First-principles data

At the DFT (PBEsol) level, Mg2GeO4 (space group Cmc21) shows an E_form of -2.36 eV/atom. At the DFT (PBEsol) level, Br6 Ir1 Na1 Rb2 (space group P-3m1) shows an E_form of -1.27 eV/atom. At the PET-OMAD-S (machine-learned potential) level, Mo1 N6 Nb3 Zr2 (space group Amm2) shows an E_form of -1.37 eV/atom. At the DFT (PBEsol) level, Al1 As2 Ga5 P4 (space group Pm) shows an E_form of -0.39 eV/atom. At the r²SCAN+D3(BJ) level, an atomically thin sheet of ordered MoS0.6Se1.4 (space group Cm) (1-layer) shows an E_form of -0.76 eV/atom. According to DFT (PBEsol), ordered Hf0.5Ti0.5Ni (space group R-3m) has an E_form of -0.40 eV/atom. According to MACE-MPA-0 (machine-learned potential), Al4 Co5 Ta1 (space group P4/mmm) has an E_form of -0.52 eV/atom. According to DFT (LDA), Al1 Ge5 Ru4 (space group Amm2) (remark: doubtful: it includes the strain energy of another functional's geometry) has an E_form of -0.19 eV/atom. According to r²SCAN+D3(BJ), an atomically thin sheet of Mo3 Nb1 S4 Se4 (space group Cm) (1-layer) has an E_form of -0.87 eV/atom. According to PET-OMAD-S+D3(BJ) (machine-learned potential), In1 S3 Si1 (space group P-31m) has an E_form of -0.73 eV/atom. According to DFT (PBEsol), S2 Se1 Y4 (space group R-3m) has an E_form of -1.77 eV/atom. According to MACE-MPA-0 (machine-learned potential), Fe1 Ga1 V1 (space group I4mm) has an E_form of -0.22 eV/atom. At the SG4 level, Ta2 W3 (space group R-3m) (remark: doubtful: it includes the strain energy of another functional's geometry) shows an E_form of -0.11 eV/atom. According to DFT (r2SCAN), Al1 As1 Se1 Zn1 (space group R3m) has an E_form of -0.74 eV/atom. At the DFT (r2SCAN) level, Cd1 Cl4 K2 (space group C2/m) shows an E_form of -1.88 eV/atom. According to hybrid DFT (HSE06), Au2 Cu2 Pd1 Zn2 (space group C2/m) (remark: doubtful: it includes the strain energy of another functional's geometry) has an E_form of -0.26 eV/atom.